Calculated properties

[optB88-vdW//r2SCAN+rVV10] surface-hydroxylated (-111)-oriented monoclinic HfO2 carrying 2.3 terminally bound and 2.3 bridged OH per nm², reaction MoO2Cl2 → MoO2Cl* + Cl* at a full inhibitor layer of butanethiol (bound by BuSH + OH* → C4H9S* + H2O; 3.8 per nm²), lateral cell area: 1.31 nm² (remark: not checked against measurements; in the adsorbed product the ligand only bridges to the surface): reaction energy with the products still adsorbed, referenced to the separated reactants = -1.23 eV
[r2SCAN+rVV10] bare W(110) slab, isopropoxodimethylaluminium adsorbed on a full inhibitor layer of butanethiol (bound by BuSH → C4H9S* + ½ H2; 6.1 per nm²), less one molecule per cell,, lateral cell area: 1.48 nm² (remark: the reference layer relaxed to a lower form): closest Al···H contact, Al of the molecule to H of an inhibitor = 2.56 Å, elevation of the precursor's Al above the highest non-hydrogen atom of the undisturbed layer = 1.8 Å, net molecular charge in the adsorbed state (Bader partitioning) = 0.01 e
[transition-state theory on optB88-vdW//r2SCAN+rVV10] bare Ru(10-10) slab, reaction Hf(NMe2)4 → Hf(NMe2)3* + NMe2* (Hf(NMe2)4 = tetrakis(dimethylamido)hafnium), 0.92 nm² slab cell, gas phase at 10 Pa (remark: r2SCAN+rVV10 missed its lab check on sticking probabilities; crowded by its periodic images; its electronic state is in doubt; r2SCAN+rVV10's magnetism here may be an artefact; with estimated vibrations): base-10 logarithm of the unimolecular rate constant from the adsorbed state in s⁻¹ at 250 °C = 7.2
[transition-state theory on r2SCAN+rVV10] clean TiN(100), reaction [C6H5N]H* + NiCp2 → [C6H5N]Ni(C5H5)* + CpH (NiCp2 = bis(cyclopentadienyl)nickel) at a full inhibitor layer of aniline (bound by aniline → C6H6N* + ½ H2; 4.5 per nm²), less one molecule per cell,, 1.78 nm² slab cell, gas phase at 10 Pa (remark: not checked against measurements; a spectator ligand has slipped on or left its metal; with estimated vibrations): Arrhenius activation energy at 250 °C, relative to the adsorbed state = 2.82 eV, log10 of the attempt frequency for reaction from the adsorbed state in s⁻¹ at 250 °C = 12.9, base-10 logarithm of the unimolecular rate constant from the adsorbed state in s⁻¹ at 250 °C = -14.3, log10 of the rate constant of the reverse reaction in s⁻¹ at 250 °C = 9.0, log10 of the reactive sticking coefficient at 250 °C = -25.4
[transition-state theory on HSE06-D3(BJ)//r2SCAN+rVV10] amorphous SiO2 surface bearing 4.1 OH groups per nm², reaction O-[C3H9Si]* + Mo(MeCp)(CO)2(NO) → O-Mo(CO)2(NO)* + [C3H9Si]MeCp (Mo(MeCp)(CO)2(NO) = dicarbonyl(methylcyclopentadienyl)(nitrosyl)molybdenum) at a full inhibitor layer of (dimethylamino)trimethylsilane (bound by SiMe3(NMe2) + H* → SiC3H9* + C2H7N; 2.8 per nm²), 1.45 nm² slab cell, gas phase at 10 Pa (remark: not checked against measurements; from a constrained structure, not a true saddle; one patch of a glass that a learned potential made; the final products' energy is unknown; the slab has a lower form; with estimated vibrations): common logarithm of the net per-site reaction rate in s⁻¹ at 150 °C, competition from other reactions ignored = -46.9, common logarithm of the net per-site reaction rate in s⁻¹ at 250 °C, competition from other reactions ignored = -38.1, common logarithm of the net per-site reaction rate in s⁻¹ at 350 °C, competition from other reactions ignored = -32.2
[transition-state theory on rev-vdW-DF2//r2SCAN+rVV10] bare Cu(111) slab, tetrakis(dimethylamido)hafnium adsorbed on a full inhibitor layer of 1,3-diisopropylimidazol-2-ylidene (bound by IiPr → IiPr*; 1.3 per nm²), less one molecule per cell,, lateral cell area: 1.48 nm² (remark: not checked against measurements; with estimated vibrations): log10 of the first-order rate constant for molecular desorption in s⁻¹ at 150 °C = 11.2